Na2CoSnO4 (P2/m) was studied in r2SCAN, where its enthalpy of formation equals -1.71 eV/atom. Within r2SCAN, Sc2HfPt2 (P-3m1) is found to have an enthalpy of formation of -1.06 eV/atom. MgLa2Y (P4mm) was studied in TPSS (remark: doubtful: it includes the strain energy of another functional's geometry), where its enthalpy of formation equals -0.04 eV/atom. Within rMS-RPBEl, BiAgSeS (P3m1) is found to have an enthalpy of formation of -0.15 eV/atom. Within MACE-MPA-0 (machine-learned potential), Sr2Rh (Fm-3m) is found to have an enthalpy of formation of -0.16 eV/atom. Within PET-MAD-S 1.6+D3(BJ) (machine-learned potential), PbHg7SSe7 (P3m1) is found to have an enthalpy of formation of -0.26 eV/atom. LiGaSbH (P3m1) was studied in PBEsol, where its enthalpy of formation equals -0.18 eV/atom. FrCs3Br4 (Cmmm) was studied in PBEsol, where its enthalpy of formation equals -1.88 eV/atom. CsLiO2Cl (Cm) was studied in r2SCAN, where its enthalpy of formation equals -1.27 eV/atom. Within PBEsol, ruthenium sesquisilicide (Ru2Si3) (P6_3/mmc) is found to have an enthalpy of formation of -0.35 eV/atom. ScHf3Zr2 (P-62m) was studied in r2SCAN, where its enthalpy of formation equals -0.01 eV/atom. Within SevenNet-0 (machine-learned potential), YAsO2F2 (P-4m2) is found to have an enthalpy of formation of -2.47 eV/atom. Y2RhCdAl4 (Amm2) was studied in HSE06 (remark: doubtful: it includes the strain energy of another functional's geometry), where its enthalpy of formation equals -0.67 eV/atom. La2ZnCd (Pmm2) was studied in BLYP (remark: doubtful: it includes the strain energy of another functional's geometry), where its enthalpy of formation equals -0.32 eV/atom. LaAuZnP2 (P3m1) was studied in PBEsol, where its enthalpy of formation equals -0.76 eV/atom. Within PET-OMat-S (machine-learned potential), Ca4Pd4ZnAg (C2/m) is found to have an enthalpy of formation of -0.66 eV/atom.